When butanethiol adsorbed on Si(100)-(2×1), with one Cl on each dimer atom (1.18 nm² cell, gas at 10 Pa) is calculated with transition-state theory on HSE06-D3(BJ)//r2SCAN+rVV10 (remark: not checked against measurements), the log₁₀ of the equilibrium fractional surface coverage of the undissociated molecule at 250 °C, reactions excluded is -9.4.